clean (100) surface of silicon with p(2×2) ordering of buckled dimers, C atom (bonded to H, 2 C and Zr; one of 5 alike) of intact adsorbed ZrCp(NMe2)3, θ = 0.85 nm⁻²; PBEsol ΔSCF on r²SCAN+rVV10 geometries (remark: its lab check passed, but had no case like this; partly dissociated, with a bond stretched by over 18%; less sure, as electrons probably drifted into a level that the hole pulls down); C 1s binding energy (referenced to the vacuum level of the adsorbate-free surface, calibrated to one measured line) 290.28 eV